{"formula": "KSmSe2", "sg": "#166", "case": "H at an interstitial site", "xc": "r²SCAN+rVV10, against HSE06's band edges", "remark": "4f levels left out", "ionisation energy of the defect's deepest level with respect to the closer band edge [eV]": 1.12, "depth of the donor charge transition level from the CBM [eV]": 1.12, "H_i acceptor level above the VBM [eV]": 1.50}
{"formula": "scheelite SrWO4", "sg": "I41/a", "case": "(001) surface", "xc": "r²SCAN+rVV10", "surface energy γ [J m⁻²]": 0.69}
{"formula": "InSnO2(BO3)", "sg": "#36", "xc": "DFT (r2SCAN)", "donor level depth E_C − E_D (hydrogenic model) [meV]": 72.10, "orbit radius of a donor electron in the hydrogenic model [Å]": 11.3, "static permittivity ε_s in the screened Coulomb potential of a point charge": 8.9}
{"formula": "Sr2Pt2H", "sg": "#59", "xc": "DFT (r2SCAN)", "V/N [Å³/atom]": 23.4}
{"formula": "orthorhombic GdScO3", "case": "H at an interstitial site", "xc": "DFT (r2SCAN)", "ΔV on adding one H atom [Å3]": 6.0, "difference in total cell magnetic moment (with minus without one interstitial H atom) [μ_B]": 0.18}
{"formula": "Li2BaI4", "sg": "#125", "xc": "r²SCAN+rVV10", "E_f [eV/atom]": -1.66}
{"formula": "B2 YZn", "sg": "Pm-3m", "xc": "DFT (r2SCAN)", "density ρ [g/cm³]": 5.65, "energy relative to the most stable decomposition products [meV atom⁻¹]": -22, "atomization energy per atom [eV/atom]": 3.18, "D(E_F) [per eV per atom]": 0.95}
{"formula": "NbAlB4", "sg": "#191", "xc": "DFT (r2SCAN)", "density ρ [g/cm³]": 5.10, "atomization energy per atom [eV/atom]": 6.21, "D(E_F) [per eV per atom]": 0.12}